First-principles data

PBEsol run on W2Si (Fddd) finished: bulk modulus K = 297 GPa